Calculations on K2MgH4 (I4/mmm, no. 139) with r2SCAN+rVV10 yield a magnetization M of 0.00 μB per atom.
Calculations on CsRb2Ag2GaSeS3 (P21/c, no. 14) with r2SCAN+rVV10 yield a calculated electronic band gap of 2.38 eV.
Calculations on Ag2BiNi2V3O12 (I41/acd, no. 142) (temperature: 300) with Boltzmann equation in r2SCAN+U yield a mean relative phonon linewidth at room temperature (r2SCAN+U) of 6.8 % and an off-diagonal share of the phonon thermal conductivity at room temperature (Hubbard-corrected r2SCAN) of 69 %.
Calculations on RbCdAsTe3 (Pmn21, no. 31) with DFT (r2SCAN) yield a magnetization M of 0.00 μB per atom.